Computed values

Zr at the symmetric [1-100] tilt grain boundary with (11-23) boundary plane in hcp Ru, substituting for Ru 1.7 Å from the boundary plane, one solute atom per 0.83 nm² by r2SCAN (remark: this method missed its lab check) => energy of the segregated solute minus that of the solute on a substitutional site in bulk Ru -0.60 eV